Simulation summary

r2SCAN+SOC gives the (111) face of Na-Th compound NaTh3 [No. 221] (d_slab = 11.4 Å) (remark: doubtful) a density of states within about 0.2 eV of the Fermi level of 1.275 states/eV per atom.